Simulation summary

| compound | symmetry | case | method | remark | result | measured |
|---|---|---|---|---|---|---|
| CuAl6 | I4/mmm | Co substituting for Cu, 1 in 5 | LAK | - | density of states within about 0.4 eV of the Fermi level 0.318 states/eV per atom | - |
| Y3Ir2NiAl3 | P-62m | (10-10) slab, t_film = 17.9 Å | r2SCAN | - | work function 3.07 eV | - |
| Zn2SiO4 | R-3 | - | WC | - | mean electron mass 0.36 m_e | - |
| In5Al2Sb7 | Imm2 | As substitutional on Sb (As(Sb)) (site 3 of 4), 1-in-14 replacement | SevenNet-0+D3(BJ) (machine-learned potential) | - | substitution energy -0.26 eV | - |
| ScCd3InO6 | R3m | neutral Sc vacancy defect (v(Sc)), 44 atoms/cell | r²SCAN+rVV10 | - | net spin moment of the cell 3 μB; largest spin moment on one atom 0.317 μB | - |
| IrCu8 | I4/mmm | - | r2SCAN | - | lattice constant a 7.636 Å; lattice constant c 3.663 Å | - |
| TlI-type thallium bromide | - | neutral Tl vacancy defect (v(Tl)), 24 atoms/cell | HSE06 | - | calculated widest gap near the Fermi level 2.793 eV; calculated gap between filled and empty levels 0.000 eV | undoped TlBr (cubic, Pm-3m): band gap = 2.68 eV (298 K) |
| Sc4ZrRu5 | P4/mmm | (110) slab, t_film = 9.0 Å | HSE06 | - | work function 3.95 eV | - |
| kyanite (Al2SiO5) | - | In substitutional on Si (In(Si)) (site 1 of 2), 1-in-4 replacement | HSE06 | - | calculated widest gap near the Fermi level 3.943 eV; calculated gap between filled and empty levels 2.180 eV; net spin moment of the cell 1 μB; largest spin moment on one atom 0.483 μB | undoped Al2SiO5 (kyanite, P-1): band gap = 9.4 eV (300 K, normal-incidence specular reflectance) |
| Mg2ZnWO6 | R3 | Sb substitutional on Mg (Sb(Mg)) (site 2 of 2), 1-in-8 replacement | rev-vdW-DF2 | - | calculated widest gap near the Fermi level 1.650 eV; calculated gap between filled and empty levels 0.000 eV | - |
| Sn4S3SeTe4 | Cm | neutral Sn vacancy (site 3 of 3), 48-atom cell | HSE06 | - | density of states within about 0.4 eV of the Fermi level 0.178 states/eV per atom | - |
| Cu2ZnCdGa2S6 | P1 | - | HSE06 | - | calculated band gap 1.65 eV | - |
| Sc3Ir2Cu | Cmmm | (100) slab, t_film = 6.8 Å | HSE06 | - | calculated band gap 0.00 eV | - |
| SnGe2 | Imma | (100) slab, H-terminated 8.4 Å slab | HSE06 | - | ionization energy 4.70 eV | - |
| VMo | Fd-3m | (110) surface, 12.9 Å film | HSE06 | doubtful: it includes the strain energy of another functional's geometry | surface energy 3.06 J/m2 | - |
| KSeO4 | P-1 | - | r2SCAN | - | density 2.960 g/cm³; mean distance to the nearest neighbour 1.779 Å; lattice constant a 5.247 Å; lattice constant b 5.953 Å; lattice constant c 7.127 Å; mean distance from Se to its 3 nearest neighbours 1.624 Å | - |
| CsSnSbBr6 | P312 | (11-20) slab, t_film = 11.2 Å | N12-SX | - | electron affinity 3.58 eV | - |
| Nb4W2Mo3 | P-3m1 | Sc substitutional on Nb (Sc(Nb)) (14-fold site), 1-in-16 replacement | r2SCAN | - | lattice constant a 4.553 Å; lattice constant c 8.365 Å; mean distance from the doped site to its 14 nearest neighbours 2.998 Å; change in volume per atom 0.295 % | - |
| SiSbTe3 | R-3 | free-standing 2D crystal, 2-layer | rVV10 | - | electron affinity 4.30 eV | - |
| anti-ThCr2Si2-type La2BiO2 | - | - | r²SCAN+D3(BJ)+SOC | - | density of states within about 0.4 eV of the Fermi level 0.177 states/eV per atom | - |
| NbRu3 | I4/mmm | (100) slab, t_film = 7.7 Å | HSE03 | - | calculated band gap 0.00 eV | bulk NbRu3 (phase not stated): band gap = 0 eV (a metal, no gap) |
| Sc3Zr | C2/m | neutral N interstitial (N(i)), 32-site supercell, μ_Sc at the Sc-rich limit | optB88-vdW | doubtful: it includes the strain energy of another functional's geometry | defect formation energy -3.95 eV | - |
| Sc5Co4Pd | P4/mmm | (110) surface, 6.5 Å film | PBEsol | - | density of states within about 0.2 eV of the Fermi level 0.927 states/eV per atom | - |
| FePd2Zn | - | (110)-oriented film, about 8 Å thick, with indium in place of the outermost zinc | PBEsol | - | mean distance to the nearest neighbour 2.573 Å; height between the outermost atoms 6.846 Å; distance from a replaced site to the nearest atom of the rest of the film 2.728 Å | - |